We ran r2SCAN+rVV10 on Na2BaVSe4 [I-42m] and found that its net magnetization is 0.1 μ_B/atom.

We ran r2SCAN on Mn2Pd8S [P4/mmm] and found that its mean atoms-in-molecules (AIM) basin volume for Mn is 10.9 Å3, its mean atoms-in-molecules (AIM) basin volume for Pd is 16.2 Å3 and its mean atoms-in-molecules (AIM) basin volume for S is 13.7 Å3.

We ran r2SCAN on Co3SnB [Pm-3m] and found that its plasma energy ħω_p is 4.29 eV, its r.m.s. Fermi speed is 4.57 ×10⁵ m/s, its resistivity–mean free path product (ρλ) is 13.4 ×10⁻¹⁶ Ω m² and its charge-current spin polarization Pj is 64 %.

We ran r2SCAN on RuTaSi [Pnma] and found that its real part ε1 of the complex permittivity for 633 nm light is 7.8 and its imaginary part of the dielectric function at 633 nm is 24.

We ran r2SCAN on MoV2Ti [P4/mmm] and found that its ΔEf is 0.0 eV per atom.

When AgPdF6 [Cc] is calculated with r2SCAN, the stiffness matrix element C11 is 58.3 GPa, the stiffness matrix element C12 is 28.3 GPa, the stiffness matrix element C13 is 36.7 GPa, the stiffness matrix element C22 is 59.3 GPa, the stiffness matrix element C23 is 37.1 GPa and the stiffness matrix element C33 is 77.8 GPa.

We ran HSE06 on AuNiCs2O4 [Fdd2] and found that its computed smallest direct gap is 2.49 eV and its computed band gap with SOC is 2.41 eV.

When ZrCoZnAl [F-43m] is calculated with r2SCAN, the plasma energy ħω_p is 1.76 eV, the r.m.s. Fermi speed is 3.06 ×10⁵ m/s and the resistivity–mean free path product (ρλ) is 52.4 ×10⁻¹⁶ Ω m².

When C14H18N2O4 [P-1] is calculated with r2SCAN+rVV10, the N 2p orbital occupancy per atom is 3.4 and the occupied N 2p band centre relative to the VBM is -6.74 eV.

When MnNaBr5 [P-1] is calculated with r2SCAN+U+rVV10, the principal EFG component Vzz at the Na site is 0.23 ×10²¹ V/m², the sodium electric field gradient (EFG) asymmetry parameter is 0.65, the Na quadrupolar coupling magnitude is 0.570 MHz and the highest Na NQR frequency is 0.304 MHz.

When GdYbP2O8 [I-4m2] is calculated with r2SCAN, the in-plane (ab) hole effective mass is 4.4 mₑ and the hole effective mass along c is 10 mₑ.

We ran r2SCAN on CaB6 [Pm-3m] and found that its Im ε_inter at ħω = 0.5 eV is 0.00, its Im ε_inter at ħω = 0.75 eV is 0.00, its Im ε_inter at ħω = 1 eV is 0.01, its Im ε_inter at ħω = 1.25 eV is 0.01, its Im ε_inter at ħω = 1.5 eV is 0.02 and its Im ε_inter at ħω = 2 eV is 0.12.

We ran r2SCAN on Zn5Co4 [I4/mmm] and found that its smallest cobalt–cobalt separation d_min is 2.50 Å, its smallest zinc–zinc separation d_min is 2.54 Å and its Co–Zn nearest-neighbor distance is 2.55 Å.

We ran r2SCAN+SOC on Zn2Fe6B [Fm-3m] and found that its spin-only saturation magnetization μ₀M_s is 1.62 T.

When filled skutterudite Os4CeSb12 is calculated with r2SCAN, the Bader partial charge averaged over Ce sites is 1.56 e, the Bader partial charge averaged over Os sites is -0.71 e and the Bader partial charge averaged over Sb sites is 0.11 e.

When MnVP2O8 [P1] is calculated with r2SCAN+U, the stiffness matrix element C24 is -5.7 GPa, the stiffness matrix element C25 is 9.9 GPa, the stiffness matrix element C26 is -2.9 GPa, the stiffness matrix element C34 is -1.6 GPa, the stiffness matrix element C35 is 16.1 GPa and the stiffness matrix element C36 is -1.3 GPa.